DFT results

- LiNiVO4 (space group P4122), temperature: 300: DFT-HSE06 four-phonon scattering fraction for heat-carrying phonons at 300 K (BTE, HSE06) 6.1 %, phonon mean free path at 50% cumulative lattice thermal conductivity at 300 K (BTE, HSE06) 18.8 nm
- MnTiO3-II, temperature: 300: DFT-HSE06 four-phonon scattering fraction for heat-carrying phonons at 300 K (BTE, HSE06) 6.0 %, phonon mean free path at 50% cumulative lattice thermal conductivity at 300 K (BTE, HSE06) 33.9 nm
- Sc7In3N2 (space group I4/mmm), temperature: 300: DFT-HSE06 four-phonon scattering fraction for heat-carrying phonons at 300 K (BTE, HSE06) 5.3 %, phonon mean free path at 50% cumulative lattice thermal conductivity at 300 K (BTE, HSE06) 62.4 nm
- monoclinic Ca2Mn3O8 (space group C2/m, #12), temperature: 300: DFT-HSE06 four-phonon scattering fraction for heat-carrying phonons at 300 K (BTE, HSE06) 2.6 %, phonon mean free path at 50% cumulative lattice thermal conductivity at 300 K (BTE, HSE06) 60.0 nm